Calculated properties

V$_3$NbSe$_6$Te$_2$ (P3m1, #156)
functional: r²SCAN+D3(BJ)
remark: doubtful: the cells may be in different spin or electronic states, so their differences needn't come from the stated change
density of states N(E) averaged over approximately E$_F$ ± 0.4 eV: 0.293 states/eV per atom